CH2CCH2 on the (10-11) surface of ruthenium / RPBE//rev-vdW-DF2 (remark: the same calculation in rev-vdW-DF2 missed its lab check) / adsorption energy E_ads (negative = bound) -1.69 eV / energy of formation from CH4(g) and H2(g) 3.15 eV
Ru(EtCp)2 adsorbed on a free monolayer of MoS2, not dissociated, surface concentration 0.72E14 cm-2 / HSE06-D3//r2SCAN+rVV10 (remark: not checked against measurements) / adsorption energy (negative if bound) -1.04 eV